At the r2SCAN+rVV10 level, BaTiO3 in the perovskite structure with 4 Bi and 4 Sc substituting for Ba and Ti, respectively, per 8 f.u. (one SQS cell, zero stress, Cc symmetry) (remark: not checked against measurements) shows an effective coordination number of Bi of 4.8, a largest displacement of Bi from its ideal site of 0.76 Å, a mean bond length of Ti of 1.911 Å, a shortest bond of Ti of 1.773 Å, an effective coordination number of Ti of 4.6 and a largest displacement of Ti from its ideal site of 0.32 Å.